DFT results

formula, system, theory, remark, overall classical barrier height (ZPE excluded) [eV]
oxygen outdiffusion at the platinum (111) surface, "subsurface (up to 2.15 Å deep) → surface, most stable site of each, for the weakest-bound O at 4.2 atoms/nm² (2/cell), others still adsorbed", RPBE on rescaled rev-vdW-DF2 geometries, not checked against measurements, 0.09
penetration of atomic nitrogen into the aluminum-terminated (100) surface of NiAl, "initial state: most stable surface site, final state: most stable subsurface site down to 2.15 Å, moving atom: the most weakly adsorbed of 7 N per cell (10.6 nm⁻²), others remain adsorbed", r²SCAN+rVV10 on rescaled rev-vdW-DF2 geometries, not checked against measurements, 5.64